We ran ωB97X-D3(BJ) on gaseous Ru(CO)3(PH3) (name: tricarbonyl(phosphine)ruthenium) and found that its largest C-Ru-P angle is 176 degrees.